Fe2Pt3Mn3 in P4mm by MACE-MPA-0 (machine-learned potential) => volume per atom 14 Å3/atom